At the BEEF-vdW against the same mixture relaxed again level, tetragonal ZnBeSe2 (I-42d, No. 122) (compare: mixture) shows an energy in BEEF-vdW above the mixture of its competing phases of 14 meV per atom.
According to BEEF-vdW against the same mixture relaxed again, tetragonal Sc2MoN (P4/nmm, No. 129) (compare: mixture) has an energy in BEEF-vdW above the mixture of its competing phases of 14 meV per atom.
At the BEEF-vdW against the same mixture relaxed again level, TaMo4C (I4/mmm) (compare: mixture) shows an energy in BEEF-vdW above the mixture of its competing phases of -6 meV per atom.